Simulation summary

crystal, symmetry, functional, axial thermal expansivity (1/c)(dc/dT) at 300 K from an ML potential [10⁻⁶/K]
BGe3Mo2Zr3, P63/mcm, "a learned potential, quasi-harmonic to first order, on a structure that the potential relaxed and DFT didn't", 7.8